PBEsol run on GaAlAs2 [No. 156], neutral missing As atom (site 2 of 6), 48-atom cell (remark: doubtful: the moment doesn't fit the electron count, so bands are partly filled on this k-mesh) finished: net spin magnetization integrated over the cell = 0.778 Bohr magnetons, largest single-site spin moment (m_max) = 0.048 Bohr magnetons
PBE run on ZnS (zinc(II) sulfide) [No. 156], Cl substitutional on S (site 8 of 8), 12.5% Cl (remark: doubtful) finished: net spin magnetization integrated over the cell = 0.225 Bohr magnetons, largest single-site spin moment (m_max) = 0.072 Bohr magnetons
PBEsol+U run on 2H-CuInO2 [P63/mmc], Pb substituting for In, 1 in 8 (remark: doubtful) finished: net spin magnetization integrated over the cell = 0.000 Bohr magnetons, largest single-site spin moment (m_max) = 0.000 Bohr magnetons
r2SCAN run on BN [P-6m2], neutral B vacancy (site 1 of 2), 36-atom cell finished: net spin magnetization integrated over the cell = 3 Bohr magnetons, largest single-site spin moment (m_max) = 0.595 Bohr magnetons
PBE+D3(BJ) run on Ga4TeSe3 [No. 156], Sb substitutional on Te, 1 in 4 (remark: doubtful: the moment doesn't fit the electron count, so bands are partly filled on this k-mesh) finished: net spin magnetization integrated over the cell = 0.549 Bohr magnetons, largest single-site spin moment (m_max) = 0.102 Bohr magnetons
PBEsol run on CaCrF4 [I4/mcm], H substituting for F, 1 in 16 finished: net spin magnetization integrated over the cell = 16 Bohr magnetons, largest single-site spin moment (m_max) = 3.436 Bohr magnetons
LDA run on Mg2CdZn2O5 [No. 8], neutral missing Zn atom (site 1 of 2), 30-atom cell finished: net spin magnetization integrated over the cell = 2 Bohr magnetons, largest single-site spin moment (m_max) = 0.389 Bohr magnetons
rVV10 run on β-anhydrous magnesium chloride [No. 164], neutral missing Mg atom, under +1% of biaxial strain in the (0001) plane, 27-atom cell finished: net spin magnetization integrated over the cell = 2 Bohr magnetons, largest single-site spin moment (m_max) = 0.217 Bohr magnetons